Ir3Mg [Imm2] by HSEsol → calculated band gap 0.00 eV
Al3NiHf2 [R-3m] by GGA-PBEsol → lowest optical phonon at the zone centre (negative if imaginary) 110.1 cm⁻¹